Calculated properties

compound & space group & system & theory & result \\
\hline
KNa$_{2}$NbSbO$_{2}$(PO$_{4}$)$_{3}$ & Cc & - & r2SCAN & density 3.70 g/cc; energy of cohesion 5.19 eV atom⁻¹ \\
MgRu$_{2}$Al$_{2}$ & I4/mmm & - & r2SCAN & density 6.47 g/cc; energy of cohesion 4.75 eV atom⁻¹; total density of states (TDOS) at E$_{F}$ 0.493 per eV per atom \\
K$_{2}$Zn$_{3}$O$_{4}$ & C2/c & - & r2SCAN & density 4.30 g/cc; energy relative to competing phases -17 meV per atom; energy of cohesion 3.53 eV atom⁻¹ \\
Sc2TlC & R3m & - & PBEsol & density 7.01 g/cc; total density of states (TDOS) at E$_{F}$ 0.65 per eV per atom \\
BaAg$_{2}$Ge$_{2}$ & I4/mmm & - & PBEsol & density 7.48 g/cc; total density of states (TDOS) at E$_{F}$ 0.35 per eV per atom \\
V$_{3}$AsN & Cmcm & - & PBE & density 6.69 g/cc; energy relative to competing phases 38 meV per atom; energy of cohesion 5.64 eV atom⁻¹; total density of states (TDOS) at E$_{F}$ 0.96 per eV per atom \\
Mg$_{2}$ScTaO$_{6}$ & P-1 & - & r²SCAN+rVV10 & density 5.41 g/cc; energy relative to competing phases 42 meV per atom; energy of cohesion 6.62 eV atom⁻¹ \\
Ac$_{2}$RuZn & Fm-3m & - & r2SCAN & density 9.58 g/cc; energy relative to competing phases 150 meV per atom; energy of cohesion 3.79 eV atom⁻¹; total density of states (TDOS) at E$_{F}$ 0.68 per eV per atom \\
Ba$_{2}$Zn$_{3}$Bi$_{4}$ & P4mm & - & r²SCAN+rVV10 & density 8.12 g/cc; energy relative to competing phases 35 meV per atom; energy of cohesion 2.71 eV atom⁻¹; total density of states (TDOS) at E$_{F}$ 0.24 per eV per atom \\
VClOF$_{6}$ & Pm & - & r²SCAN+D4 & density 2.66 g/cc; energy relative to competing phases 172 meV per atom \\
LaVMnB$_{6}$ & Imm2 & - & r2SCAN & density 5.79 g/cc; energy of cohesion 6.05 eV atom⁻¹; total density of states (TDOS) at E$_{F}$ 0.239 per eV per atom \\
CsH$_{2}$F$_{3}$ & C2 & - & r2SCAN & density 3.17 g/cc; energy relative to competing phases 18 meV per atom; energy of cohesion 3.52 eV atom⁻¹ \\
CaBiO$_{2}$Br & I4mm & - & r²SCAN+rVV10 & density 6.22 g/cc; energy relative to competing phases 6 meV per atom; energy of cohesion 4.55 eV atom⁻¹ \\
Hf$_{2}$PS$_{2}$ & P-3m1 & - & r2SCAN & density 7.02 g/cc; energy relative to competing phases 39 meV per atom; energy of cohesion 6.02 eV atom⁻¹; total density of states (TDOS) at E$_{F}$ 0.27 per eV per atom \\
K$_{2}$LiCu$_{2}$S$_{3}$ & Amm2 & - & r2SCAN & density 2.62 g/cc; energy relative to competing phases 101 meV per atom; energy of cohesion 3.37 eV atom⁻¹; total density of states (TDOS) at E$_{F}$ 0.33 per eV per atom \\
Bi2TeBr & R-3m & - & optB86b-vdW & density 7.40 g/cc; energy relative to competing phases 17 meV per atom; total density of states (TDOS) at E$_{F}$ 0.03 per eV per atom \\
Ca2ThTe4 & Cmmm & - & r2SCAN & density 5.24 g/cc; energy relative to competing phases 12 meV per atom; energy of cohesion 4.43 eV atom⁻¹ \\
LaB$_{2}$C$_{4}$ & C2/c & - & r2SCAN & density 4.10 g/cc; energy relative to competing phases 36 meV per atom; energy of cohesion 7.01 eV atom⁻¹; total density of states (TDOS) at E$_{F}$ 0.23 per eV per atom \\
Mg5NiB2 & I4/mcm & no spin & r2SCAN & density 2.77 g/cc; energy of cohesion 3.14 eV atom⁻¹; total density of states (TDOS) at E$_{F}$ 0.261 per eV per atom \\
GeIr$_{2}$Se$_{2}$S & Pc & - & r²SCAN+rVV10 & density 10.49 g/cc; energy relative to competing phases -19 meV per atom; energy of cohesion 5.13 eV atom⁻¹ \\
AcBe$_{2}$Si$_{2}$ & I4/mmm & - & r2SCAN & density 5.81 g/cc; energy of cohesion 4.36 eV atom⁻¹; total density of states (TDOS) at E$_{F}$ 0.414 per eV per atom \\
Cd$_{2}$B$_{5}$O$_{9}$At·H$_{2}$O & P1 & - & r2SCAN & density 4.93 g/cc; energy relative to competing phases 45 meV per atom \\
WMo$_{2}$Te$_{2}$O$_{15}$ & P1 & - & r2SCAN & density 5.89 g/cc; energy relative to competing phases 49 meV per atom; energy of cohesion 4.93 eV atom⁻¹ \\
SbAsO$_{4}$ & P2$_{1}$/m & - & r2SCAN & density 4.72 g/cc; energy relative to competing phases 21 meV per atom; energy of cohesion 4.17 eV atom⁻¹ \\
KPd$_{2}$O$_{3}$ & R-3m & - & r2SCAN & density 5.00 g/cc; energy relative to competing phases -48 meV per atom; energy of cohesion 3.85 eV atom⁻¹ \\
Hf$_{4}$TaN$_{5}$ & R-3m & - & r2SCAN & density 14.10 g/cc; energy relative to competing phases 103 meV per atom; energy of cohesion 7.48 eV atom⁻¹; total density of states (TDOS) at E$_{F}$ 0.29 per eV per atom \\
CdGaSbS & R3m & - & r²SCAN+rVV10 & density 5.21 g/cc; energy relative to competing phases 13 meV per atom; energy of cohesion 3.04 eV atom⁻¹ \\
SrMg$_{2}$WN$_{4}$ & I-42m & - & r2SCAN & density 5.61 g/cc; energy relative to competing phases 50 meV per atom; energy of cohesion 5.10 eV atom⁻¹ \\
Zn$_{2}$SeCl$_{2}$ & I-4m2 & - & r²SCAN+D4 & density 3.94 g/cc; energy relative to competing phases 26 meV per atom \\
CuGaBr$_{4}$ & P-42c & - & r²SCAN+rVV10 & density 4.49 g/cc; energy relative to competing phases -27 meV per atom; energy of cohesion 2.94 eV atom⁻¹ \\
HgZnGeSe$_{4}$ & P-42c & - & r²SCAN+rVV10 & density 6.12 g/cc; energy of cohesion 2.87 eV atom⁻¹ \\
Li$_{2}$TbGa & Fm-3m & - & r2SCAN & density 5.64 g/cc; energy relative to competing phases 55 meV per atom; total density of states (TDOS) at E$_{F}$ 0.18 per eV per atom \\